We ran r2SCAN on strontium zincate (SrZnO2) (Pnma) and found that its density is 5.59 g/cm³, its decomposition energy (negative if stable) is -13 meV atom⁻¹ and its E_coh per atom is 4.56 eV per atom.

When V2TaC (C2221) is calculated with r2SCAN, the density is 9.55 g/cm³, the decomposition energy (negative if stable) is 82 meV atom⁻¹, the E_coh per atom is 6.61 eV per atom and the N(E_F) is 0.55 per eV per atom.

When Ni2PrGe2 (I4/mmm) is calculated with r2SCAN, the density is 7.93 g/cm³, the decomposition energy (negative if stable) is -48 meV atom⁻¹ and the N(E_F) is 0.68 per eV per atom.

When NiThAs2 (P4/nmm) is calculated with r2SCAN, the density is 9.37 g/cm³, the decomposition energy (negative if stable) is 52 meV atom⁻¹, the E_coh per atom is 5.07 eV per atom and the N(E_F) is 0.85 per eV per atom.

When InTcHf2 (Fm-3m) is calculated with r2SCAN, the density is 12.30 g/cm³, the decomposition energy (negative if stable) is 185 meV atom⁻¹, the E_coh per atom is 5.62 eV per atom and the N(E_F) is 0.43 per eV per atom.

When NiMgSi2 (P21/m) is calculated with r2SCAN, the density is 3.92 g/cm³, the decomposition energy (negative if stable) is 35 meV atom⁻¹, the E_coh per atom is 4.23 eV per atom and the N(E_F) is 0.28 per eV per atom.

We ran r2SCAN on Cd4Te2SeS (I-4) and found that its density is 5.48 g/cm³, its decomposition energy (negative if stable) is 16 meV atom⁻¹ and its E_coh per atom is 2.45 eV per atom.

We ran r2SCAN on SrAs2O6 (P-31m) and found that its density is 4.93 g/cm³, its decomposition energy (negative if stable) is -93 meV atom⁻¹ and its E_coh per atom is 4.66 eV per atom.

We ran r2SCAN on monoclinic zirconium(IV) oxide and found that its density is 5.78 g/cm³, its decomposition energy (negative if stable) is -364 meV atom⁻¹ and its E_coh per atom is 7.53 eV per atom. Measurements on it find a density of 5.68 g/cm³ (α) and a cohesive energy of 7.562 eV per atom (monoclinic, 0 K).

When CaBa2P2 (P21/c) is calculated with r2SCAN+rVV10, the density is 3.78 g/cm³, the decomposition energy (negative if stable) is 0 meV atom⁻¹ and the E_coh per atom is 4.06 eV per atom.

When double perovskite strontium yttrium niobate is calculated with r2SCAN, the density is 5.34 g/cm³, the decomposition energy (negative if stable) is -34 meV atom⁻¹ and the E_coh per atom is 6.51 eV per atom.

When Ga4SbAs3 (P-43m) is calculated with r2SCAN+rVV10, the density is 5.42 g/cm³, the decomposition energy (negative if stable) is 29 meV atom⁻¹ and the E_coh per atom is 3.37 eV per atom.